DFT results

formula, case, functional, remark, adsorption energy (negative if bound) [eV]
Mo(NMe2)4 adsorbed on α-cristobalite SiO2(101) with 4.9 single silanols per nm², "coverage 0.61 per nm², intact", r2SCAN+rVV10, this method missed its lab check, -0.95